When NiPdF6 (R-3, rhombohedral) is calculated with r²SCAN+U (remark: without scattering by spins), the κL along a at 300 K (BTE, r2SCAN+U) is 11.11 W/(m·K), the r2SCAN+U phonon thermal conductivity in the b direction at 300 K from the Boltzmann transport equation is 11.11 W/(m·K), the κL along c at 300 K (r2SCAN+U, phonon BTE) is 15.81 W/(m·K), the largest eigenvalue of κ_lat (r2SCAN+U, phonon BTE, T = 300 K) is 15.81 W/(m·K) and the directionally averaged isotopically pure lattice thermal conductivity κ_lat at 300 K from the Boltzmann transport equation with r²SCAN+U is 12.78 W/(m·K).
We ran DFT (r2SCAN) on SrMgCoN2 (C2/m, monoclinic) (temperature: 600) and found that its Γ_4ph/Γ_total of heat-carrying phonons at 600 K (r2SCAN, BTE) is 9.9 % and its mean free path above which phonons carry half of the heat at 600 K (Boltzmann transport, r²SCAN) is 22.7 nm.
We ran r²SCAN+rVV10 on La2Zn2O5 (Pnma, orthorhombic) and found that its E_form is -2.77 eV/atom.
We ran DFT (r2SCAN) on the (10-1) Tl2Mn3Te6 surface (C2/m, monoclinic) and found that its E_surf is 0.22 J/m².
We ran DFT (r2SCAN) on CsCl-type CaHg (Pm-3m, cubic) and found that its G-modulus is 23 GPa and its Young's modulus is 58 GPa.
We ran DFT (r2SCAN) on TiSn2 (Fddd, orthorhombic) and found that its r2SCAN electron-phonon resistivity at 300 K in the lowest-resistivity direction is 17.50 μΩ cm, its resistivity anisotropy ρ_max/ρ_min (r2SCAN) is 1.25, its phonon contribution to the resistivity at 77 K (Ziman formula, r2SCAN meta-GGA) is 3.03 μΩ cm, its phonon-limited temperature coefficient of resistivity α (r2SCAN, 300 K) is 0.361 % per K, its Drude momentum relaxation time at T = 300 K calculated with r²SCAN is 15.4 fs and its r2SCAN plasma frequency is 4.10 eV.
We ran DFT (r2SCAN) on the (411) bcc Cr surface and found that its E_surf is 2.75 J/m². As measured, Cr (Im-3m) has a mean surface energy of 2.3 J/m² (solid-vapor, at the melting point).
When AuPb3 (I-42m, tetragonal) is calculated with r²SCAN+rVV10, the net magnetization is 0.00 Bohr magnetons per atom.
When ScB3O6 (Ibam, orthorhombic) (temperature: 300) is calculated with DFT (r2SCAN), the lattice thermal conductivity κL in the c direction at 300 K from the phonon BTE with the r2SCAN functional is 9.55 W/(m·K).
We ran DFT (r2SCAN) on Zr21S8 (I4/m, tetragonal) and found that its G-modulus is 58 GPa and its Young's modulus is 150 GPa.
When HfTa3N6 (P21/m, monoclinic) is calculated with DFT (r2SCAN), the E_form is -1.38 eV/atom.
When LaRhTeO6 (P-31c, trigonal) is calculated with r²SCAN+rVV10, the E_form is -1.98 eV/atom.
We ran r²SCAN+U on Mn3Nb6O11 (P-3m1, trigonal) and found that its incompressibility is 195 GPa.
We ran Boltzmann equation in r²SCAN+rVV10 on PdSeS (P212121, orthorhombic) and found that its ratio of coherence conductivity κc to total lattice thermal conductivity κL at 300 K (BTE with the r2SCAN functional) is 0.59 %, its κL anisotropy (max/min) at 300 K from the r²SCAN phonon BTE is 9.22, its minimum over directions of the lattice thermal conductivity (LTC) at 300 K using r²SCAN with a dispersion correction is 2.13 W/(m·K), its mean fractional phonon linewidth ⟨Γ/ω⟩ at T = 300 K from vdW-corrected r²SCAN is 0.7 % and its average lattice thermal conductivity at 300 K from the Boltzmann transport equation with r2SCAN is 12.83 W/(m·K).
We ran r²SCAN with the coupling to phonons on ZrTaSi (Pnma) and found that its Sommerfeld constant γ from r2SCAN is 5.09 mJ/(mol K²).
We ran DFT (r2SCAN) on GaAl3N4 (Pm, monoclinic) (remark: without LO-TO splitting) and found that its maximum zone-center phonon frequency (no LO-TO splitting) is 748 cm⁻¹.
When Cr8O21 (P-1, triclinic) is calculated with r²SCAN+U with independent particles and r²SCAN+U's gap, the difference in optical absorption threshold between polarizations is 0.37 eV, the high-frequency dielectric constant ε∞ in the independent-particle approximation is 5.93, the absorption coefficient at 589 nm is 4.61 per μm and the photovoltaic efficiency limit for an absorber thickness of 50 nm is 13.4 %.
We ran DFT (r2SCAN) on LiSrP (P63/mmc, hexagonal) and found that its mass density is 3.13 g/cm3, its energy relative to competing phases is -68 meV per atom and its energy of cohesion is 3.41 eV/atom.
When TiV2O4 (Fd-3m) is calculated with hybrid DFT (HSE06), the calculated lowest direct bandgap is 2.03 eV.
When Sr4GeAs4 (P-43n, cubic) is calculated with r²SCAN+rVV10, the κ_lat along the a axis at 300 K from the phonon Boltzmann equation in r2SCAN is 1.89 W/(m·K), the lattice thermal cond. κ_latt ∥ b (T = 300 K, r2SCAN, Boltzmann eq.) is 1.89 W/(m·K), the lattice thermal conductivity κL in the c direction at 300 K from the phonon BTE with the r2SCAN functional is 1.89 W/(m·K), the mean free path above which phonons carry half of the heat at 300 K (Boltzmann transport, r²SCAN) is 73.2 nm, the average LTC at 300 K excluding isotope scattering, from r2SCAN Boltzmann transport calculations is 1.90 W/(m·K) and the Γ_4ph/Γ_total of heat-carrying phonons at 300 K (r2SCAN, BTE) is 2.8 %.
We ran DFT (r2SCAN) on Ba2BiNbO6 (R-3) and found that its V/N is 15.8 A^3/atom.
We ran hybrid DFT (HSE06) on Ra3Ir2O9 (R-3c, rhombohedral) and found that its calculated VBM–CBM gap is 2.37 eV.
We ran DFT (r2SCAN) on K2C2O4 (Pbam, orthorhombic) and found that its mass density is 2.43 g/cm3, its energy relative to competing phases is 33 meV per atom and its energy of cohesion is 5.22 eV/atom.
We ran Boltzmann equation in r²SCAN, with Ba's mass set to 23 on Na2BaSi2O6 (P21) (temperature: 300, mass of: Ba, mass: 23.0) and found that its coherence fraction κC/(κP + κC) at 300 K from r2SCAN BTE calculations with one element's mass modified is 30.99 %, its four-phonon scattering fraction for heat-carrying modes at 300 K from the Boltzmann transport equation with r2SCAN and an altered atomic mass for one element is 20.7 %, its phonon MFP at 50% κL accumulation at 300 K from the r2SCAN BTE with the atomic mass of one element modified is 5.7 nm, its BTE-calculated LTC along the a axis at 300 K using r2SCAN with one element assigned a different mass is 1.17 W/(m·K), its κl,b (300 K, BTE, r2SCAN, mass substitution on one element) is 2.50 W/(m·K) and its κL along c at 300 K (r2SCAN BTE, mass of one atomic species changed) is 1.50 W/(m·K).